Simulation summary

Task: estimate the rev-vdW-DF2 result for the reaction MoH2Cp2(g) + 2 SiH4(g) → MoSi2(s) + 10/3 C2H2(g) + 10/3 CH4(g) (remark: this method missed its lab check, putting depositions too far uphill).
Answer: E$_{elec}$(products) − E$_{elec}$(reactants) 1.41 eV, ΔG$_{rxn}$ (200 °C, each gas at 1 bar) -1.04 eV, ΔG$_{rxn}$ (300 °C, each gas at 1 bar) -1.61 eV and ΔG$_{rxn}$ (400 °C, each gas at 1 bar) -2.19 eV

Q: What does RPBE//rev-vdW-DF2 give for the reaction Co(Me-amd)2(g) + 4 SiH3Cl(g) → CoSi2(s) + 2 CH3CHNCH3(g) + 2 SiCl2(g) + 2 HCN(g) + 7 H2(g) (Me-amd: N,N'-dimethylacetamidinate) (remark: this method missed its lab check, putting depositions too far uphill)?
A: The E$_{elec}$(products) − E$_{elec}$(reactants) is 3.08 eV, the ΔG$_{rxn}$ (200 °C, each gas at 1 bar) is -2.54 eV, the ΔG$_{rxn}$ (300 °C, each gas at 1 bar) is -3.55 eV and the ΔG$_{rxn}$ (400 °C, each gas at 1 bar) is -4.56 eV.

Task: estimate the rev-vdW-DF2 result for the reaction 4 Zn(C2H5)2(g) + WOF4(g) → W(s) + 4 Zn(C2H5)F(g) + 7/2 C2H4(g) + CO(g) + 3 H2(g) (remark: this method missed its lab check, putting depositions too far uphill).
Answer: E$_{elec}$(products) − E$_{elec}$(reactants) 5.15 eV, ΔG$_{rxn}$ (200 °C, each gas at 1 bar) 0.13 eV, ΔG$_{rxn}$ (300 °C, each gas at 1 bar) -0.75 eV and ΔG$_{rxn}$ (400 °C, each gas at 1 bar) -1.62 eV